Calculated properties

CuAu-ordered Ga0.5Al0.5As, Ni_i center, atomically ordered alloy / G0W0 from r2SCAN + r2SCAN relaxation energies (remark: a lower state may be missing; less sure for a partly filled d or f shell; not converged with the cell's size; not checked against measurements) / trap level Et − Ev (+1/0) 0.56 eV
anatase TiO2 supercell of 16 formula units with 1 Ti replaced by Sc and 1 Li added interstitially, lowest-energy arrangement identified, zero-stress relaxation, Pmm2, a ≤ b in the ideal anatase cell, single domain, 0 K, strain fixed (clamped) / DFT (LDA) (remark: the same calculation in r2SCAN+rVV10 missed its lab check; the cell is polar, so this may be a frozen ferroelectric's response) / average static dielectric constant 51.1 / static relative permittivity along the a axis 64.7 / b-axis static dielectric constant 62.8 / static dielectric tensor component εcc 25.9